First-principles data

compound; symmetry; theory; result
Cs2Mg(SeO3)2; R-3m; r2SCAN shifted to the HSE06 gap; "onset of direct absorption at 1 per μm 6.02 eV; calculated onset above band gap 0.02 eV; onset of direct absorption at 10 per μm 6.03 eV; direct absorption at 589 nm 0.00 per μm; efficiency of an ideal solar cell 0.5 μm thick by direct absorption 0.0 %"
As1 I5 Rb2; I4mm, No. 107; HSE; calculated band gap 2.61 eV
indium oxide chloride; Pmmn, No. 59; r2SCAN+rVV10; "hole density of states mass 6.1 m_e; effective density of valence states at 300 K 3.8e+20 per cm³; distance to the next valence band 0.00 eV"
Al2 Er3 Ni6; Im-3m, No. 229; r²SCAN; "absorption of a small sphere in water (400 to 700 nm) 18 μm²/μm³; absorption of a small sphere in water (700 to 1350 nm) 4.8 μm²/μm³"
La4Pd12Ag; Im-3m; r²SCAN; "absorption of a small sphere in water (400 to 700 nm) 11 μm²/μm³; absorption of a small sphere in water (700 to 1350 nm) 4.6 μm²/μm³"
Al1 Au1 Cu1 Zn1; F-43m, No. 216; r²SCAN; "mean Bader basin volume (Cu) 14.2 Å³; mean Bader basin volume (Au) 24.0 Å³; mean Bader basin volume (Zn) 11.7 Å³; mean Bader basin volume (Al) 7.4 Å³"
Au1 Ca1 Cu1 P1; P4/nmm, No. 129; r²SCAN; resistivity times mean free path along worst axis 116 ×10⁻¹⁶ Ω m²
HF; Cmcm; r2SCAN+rVV10 shifted to the HSE06 gap; "onset of direct absorption at 1 per μm 9.79 eV; calculated onset above band gap 0.03 eV; onset of direct absorption at 10 per μm 10.70 eV; direct absorption at 589 nm 0.00 per μm; efficiency of an ideal solar cell 0.5 μm thick by direct absorption 0.0 %"